{"formula": "rhombohedral Fe2HfMoSb2", "sg": "R3m, no. 160", "case": "(11-20)-oriented surface, 6.3 Å film", "xc": "PBEsol", "remark": "doubtful", "workfunction [eV]": 4.23}
{"formula": "triclinic AlGa2In3Sb6", "sg": "P1, no. 1", "xc": "HSE03", "remark": "doubtful: it includes the strain energy of another functional's geometry", "ΔE_mix vs. Cc In2GaSb3 and Cc Al2GaSb3 [meV atom⁻¹]": 2.676}
{"formula": "monoclinic SSeW", "sg": "C2/m, no. 12", "case": "sheet, 1 layer", "xc": "PBE+D3(BJ)", "IP [eV]": 5.31}
{"formula": "Mg5Se2Te3", "sg": "C2/m", "case": "(100) surface, 18.3 Å film", "xc": "PBE", "IP [eV]": 5.10}
{"formula": "orthorhombic O3PdSr2", "sg": "Immm, no. 71", "case": "neutral Pd interstitial (Pd(i)), 30-atom cell", "xc": "PBE", "theoretical energy separation between the highest filled and lowest empty states [eV]": 0.081}
{"formula": "monoclinic CHf5N3P", "sg": "Cm, no. 8", "xc": "PET-OMat-S (machine-learned potential)", "formation energy from the elements [eV atom⁻¹]": -1.39}
{"formula": "monoclinic Cu2In2SSe3", "sg": "C2, no. 5", "xc": "LDA", "K0 [GPa]": 73}
{"formula": "trigonal C3Hf2Ti", "sg": "P-3m1, no. 164", "case": "neutral antisite Ti on the Hf sublattice (Ti(Hf)), 24-atom cell", "xc": "PBE", "density of states within about 0.4 eV of the Fermi energy [states/eV per atom]": 0.156}
{"formula": "CoNiB2", "sg": "Pmc21", "case": "(010) surface, 11.7 Å film", "xc": "PBE", "average distance from each atom to its closest neighbor [Å]": 1.917, "z_max − z_min of the slab's atomic positions [Å]": 10.53, "separation of the closest pair of atoms [Å]": 1.662}
{"formula": "W3Mo2", "sg": "Fmmm", "case": "(010) surface, 4.5 Å film", "xc": "PW91", "workfunction [eV]": 4.59}
{"formula": "orthorhombic HfN3TiZr", "sg": "Imm2, no. 44", "case": "(010)-oriented surface, 9.0 Å film", "xc": "LDA", "remark": "doubtful: it includes the strain energy of another functional's geometry", "specific surface energy [J m-2]": 1.92}
{"formula": "trigonal Fe2Ni", "sg": "P-3m1, no. 164", "case": "(0001)-oriented surface, 12.3 Å film", "xc": "EAM (force field)", "specific surface energy [J m-2]": 1.89}
{"formula": "orthorhombic Al3AsN2", "sg": "Imm2, no. 44", "case": "(100)-oriented surface, 8.2 Å film", "xc": "PBE", "theoretical minimum direct energy gap [eV]": 1.589}
{"formula": "InN", "case": "(10-10)-oriented surface, 6.1 Å film", "experiment": "InN (P63mc): electron affinity = 5.8 eV", "xc": "PBE", "electron affinity χ [eV]": 4.51}
{"formula": "w-BN", "sg": "P63mc, no. 186", "case": "(11-20)-oriented surface, 12.7 Å film", "experiment": "BN (cubic, F-43m): electron affinity = -0.3 eV", "xc": "PBEsol", "electron affinity χ [eV]": 2.79}
{"formula": "monoclinic Bi2SSb2Se3Te2", "sg": "Pm, no. 6", "case": "sheet, 2 layers", "xc": "PBE+D4", "theoretical minimum direct energy gap [eV]": 0.647}
{"formula": "tetragonal As2BaCr2", "sg": "I4/mmm, no. 139", "case": "(101)-oriented surface, 3.8 Å film", "xc": "LDA", "remark": "not the ground state", "magnetic moment per atom [μ_B/atom]": 1.57}
{"formula": "hexagonal MoNbS4", "sg": "P-6m2, no. 187", "xc": "LDA (VWN)", "density of states within about 0.4 eV of the Fermi energy [states/eV per atom]": 0.362}
{"formula": "rhombohedral Fe2O12S3", "sg": "R-3, no. 148", "case": "Al substituting for Fe (Al(Fe)) (site 2 of 2), 1 in 4", "xc": "PBE", "remark": "doubtful: it includes the strain energy of another functional's geometry", "substitution energy [eV]": -4.60}
{"formula": "InP", "case": "(110)-oriented surface, 8.3 Å film", "experiment": "bulk InP (cubic (-43m), F-43m): band gap = 1.35 eV", "xc": "PBE+D3(BJ)", "theoretical minimum direct energy gap [eV]": 1.375}
{"formula": "tetragonal Al3AuLa", "sg": "I4mm, no. 107", "case": "Pt substituting for Au (Pt(Au)), 1 in 5", "xc": "r²SCAN", "substitution energy [eV]": -1.04}
{"formula": "KNaTa2O6", "sg": "P4/mmm", "case": "N substituting for O (4-fold site), 1 in 24", "xc": "PBEsol", "total spin moment per cell [μ_B]": 1, "maximum spin magnetic moment on a single atom [μ_B]": 0.521}
{"formula": "NbV", "case": "(010) film, about 14 Å thick ({110} on the underlying cubic axes)", "xc": "PBE", "workfunction [eV]": 4.45}
{"formula": "trigonal AsB6N3P2", "sg": "P31m, no. 157", "xc": "revPBE", "remark": "doubtful", "electron effective mass [m0]": 0.29}